DFT results

rev-vdW-DF2 gives aniline adsorbed on bare WC(0001), ending in W (undissociated, 1.14 molecules/nm²) a shortest bond from adsorbate C to surface W of 2.23 Å.